First-principles data

Within the Bethe-Salpeter equation (on r2SCAN's bands, from G0W0's gap), NaCl-type barium oxide (gap: G0W0) is found to have a calculated optical gap (first bright exciton, based on the G₀W₀ band gap) of 3.69 eV.

tetragonal lithium tetrafluoroborate [I41/amd, tetragonal] (gap: G0W0) was studied in the Bethe-Salpeter equation (on r2SCAN's bands, from G0W0's gap), where its calculated optical gap (first bright exciton, based on the G₀W₀ band gap) equals 13.20 eV.